Formula	System	Functional	Remark	Result
BBB(ads) → B2(ads) + B(ads) on Si-terminated PtSi(011) (axes b < a < c)	-	rev-vdW-DF2	this method missed its lab check; the surface itself rearranges	activation barrier relative to the adsorbed reactant 1.15 eV
a-SiO2 (4.1 OH/nm²)	reaction EtSH → SEt* + H* (by S-H scission, opening one of the surface's Si-O bonds; EtSH = ethanethiol), simulation cell cross-section 1.45 nm²	optB88-vdW//r²SCAN+rVV10	r2SCAN+rVV10 missed its lab check on barriers; a lower path may exist; one patch of a glass that a learned potential made; the slab has a lower form	activation barrier relative to the adsorbed state 1.86 eV; apparent activation energy relative to the separated reactants 0.89 eV
diamond cubic silicon	complex formed by Pt on a lattice site and As on a lattice site, charge 0, spin 1/2, about Cs symmetry, nucleus: Si with 4 Si at 2.35 to 2.36 Å, 3.85 Å from the atom with the most spin, mean of 2 alike	PBEsol on HSE06 geometries	the isotropic part lacks core polarization	²⁹Si isotropic hf coupling (A_xx + A_yy + A_zz)/3 -25.2 MHz; anisotropic ²⁹Si hyperfine constant b (A∥ = a + 2b) -2.75 MHz
bare W(110)	Si atom (in C3H7Si; bonded to C, and to 4 W of the surface) of reacted Si(nPr)Cl3 (split into C3H7Si (on W) and 3 × Cl (on W)), coverage 0.88 per nm²	PBEsol ΔSCF on r²SCAN+rVV10 geometries	not checked against measurements; other products may be lower	core-level Si 2p3/2 binding-energy shift (relative to Si bonded to C and 3 Cl in gaseous Si(nPr)Cl3, after adding the adsorbate-free surface's work function) -4.94 eV
Mo (110), bare	reaction Si(OH)(OtBu)3 → C12H27O4Si* + H* (by O-H scission; Si(OH)(OtBu)3 = tris(tert-butoxy)(hydroxy)silane), simulation cell cross-section 1.12 nm²	rev-vdW-DF2//r²SCAN+rVV10	not checked against measurements	ΔE_rxn (separated reactants → adsorbed products, surface annealed) -3.15 eV
Cu substituting for Ir at the Σ3 (111)[1-10] symmetric tilt grain boundary in CsCl-type IrAl	one solute atom per 0.62 nm²	GGA-PBEsol	not checked against measurements	impurity segregation energy at the most favourable site with respect to a substitutional lattice site in bulk IrAl (negative = exothermic) -0.52 eV
single Sr atom on freestanding 1H-phase MoS2 monolayer with two S vacancies on opposite faces at nearest sites	-	HSE06+rVV10 on r²SCAN+rVV10 geometries	the same calculation in r2SCAN+rVV10 missed its lab check	E_b at the lowest-energy site, relative to the free atom (positive = bound) 4.09 eV; relative energy of the permeation transition state (reference: isolated atom) 2.17 eV; energy at the most stable site relative to an adatom on the pristine sheet -2.45 eV; E_TS for penetration vs. adatom on the pristine sheet 3.81 eV
polar o-phase (Pca21) HfO2 (011) film with 8 layers of metal ions and vacuum on both sides	polar axis: c, adsorbed H2O: 5 per face, cell area: 37 Å²	PBEsol on r²SCAN+rVV10 geometries	not checked against measurements; some molecules are loosely bound and turn easily; sensitive to the arrangement of H	vacuum level offset ΔE_vac (positive polar face minus negative polar face) -2.28 eV